DFT results

r²SCAN gives the (001) surface of Ba2Ru7O18 [P-1] (ending in O over Ba, from the bulk band edges) an ionization potential (IP) of 4.57 eV. HSE06 predicts that the (100) surface of tetragonal ordered Ba0.875Sr0.125TiO3 [I4mm] (top layer Ti8O16, then Ba7SrO8, from the bulk band edges) has an ionization potential (IP) of 7.32 eV.